RPBE//r²SCAN+rVV10 run on HF-loaded (1.0 per nm²) GaN(10-10) with one OH bound to each top Ga and one H bound to each top N, 0.99 nm² cell (remark: a rebuilt layer, which a real surface needn't reach) finished: modification-induced vacuum level shift, measured against the potential deep inside the slab = 0.06 eV
RPBE//r²SCAN+rVV10 run on 4H-SiC(11-20) with 11.2 F per nm² adsorbed onto the initially bare surface, 1.07 nm² cell (remark: a rebuilt layer, which a real surface needn't reach; r2SCAN+rVV10 missed its lab check on level shifts) finished: modification-induced vacuum level shift, measured against the potential deep inside the slab = 1.33 eV